Q: What does optB88-vdW give for tetragonal LuRu2Si2 in I4/mmm?
A: The ΔEf is -0.80 eV/atom.